DFT results

PBEsol+U predicts that double perovskite Ca2FeReO6 has a highest polar longitudinal frequency of 678 cm-1.
DFT (r2SCAN) predicts that LaTaO4 (space group I41/a) has a highest polar longitudinal frequency of 806 cm-1.
DFT (r2SCAN) gives β-TaON a highest polar longitudinal frequency of 842 cm-1.
DFT (r2SCAN) gives ScAl(BO3)2 (space group R-3, no. 148) a highest polar longitudinal frequency of 1415 cm-1.
DFT (r2SCAN) predicts that CaTi(PO4)2 (space group C2/c, no. 15) has a highest polar longitudinal frequency of 1208 cm-1.
r2SCAN+U+rVV10 and HSE06 predicts that Co(SO4)2 (space group C2/m, no. 12) has a highest polar longitudinal frequency of 1344 cm-1.
DFT (r2SCAN) gives Ga2Se2S (space group Cc, no. 9) a highest polar longitudinal frequency of 367 cm-1.
r2SCAN and r2SCAN+rVV10 gives Au2SnS3 (space group Cmc2_1, no. 36) a highest polar longitudinal frequency of 389 cm-1.
DFT (r2SCAN) predicts that Sr2InTaO6 (space group C2/m) has a highest polar longitudinal frequency of 742 cm-1.
DFT (r2SCAN) gives BiGaTeO6 (space group P-31c, no. 163) a highest polar longitudinal frequency of 715 cm-1.
r2SCAN and HSE06 gives CoCN2 (space group P63/mmc) a highest polar longitudinal frequency of 2246 cm-1.
r2SCAN and HSE06 predicts that CuAuF6 (space group R-3, no. 148) has a highest polar longitudinal frequency of 589 cm-1.
r2SCAN+U and HSE06 gives LiCeO2 (space group P2_1/c, no. 14) a highest polar longitudinal frequency of 665 cm-1.
DFT (r2SCAN) gives In4GeS4 (space group Pa-3) a highest polar longitudinal frequency of 330 cm-1.
r2SCAN and PBEsol+U gives Cu3Mo2O9 (space group P-1, no. 2) a highest polar longitudinal frequency of 984 cm-1.
r2SCAN+rVV10 and PBEsol+U gives EuI2 (space group Pnma, no. 62) a highest polar longitudinal frequency of 128 cm-1.
DFT (r2SCAN) gives Ag6MgF8 (space group R-3) a highest polar longitudinal frequency of 472 cm-1.
r2SCAN+U and HSE06 predicts that Sr4FeSbO8 (space group Cmmm, no. 65) (remark: has imaginary modes) has a highest polar longitudinal frequency of 757 cm-1.
DFT (r2SCAN) predicts that Ag3PO4 (space group C2/c, no. 15) has a highest polar longitudinal frequency of 1028 cm-1.
r2SCAN and r2SCAN+rVV10 gives SnC2O4 (space group C2/c, no. 15) a highest polar longitudinal frequency of 1720 cm-1.
DFT (r2SCAN) gives SrMoO4 (space group P2_1/c, no. 14) a highest polar longitudinal frequency of 938 cm-1.
r2SCAN+U+rVV10 and HSE06 predicts that FeC6O4Cl2·3H2O (space group C2/c, no. 15) has a highest polar longitudinal frequency of 3675 cm-1.
r2SCAN+U+rVV10 and HSE06 gives C10H6CuN4NiS4 (space group P4_2/mmc, no. 131) a highest polar longitudinal frequency of 3382 cm-1.
r2SCAN and r2SCAN+rVV10 gives Ag2BeSnSe4 (space group I-4, no. 82) a highest polar longitudinal frequency of 484 cm-1.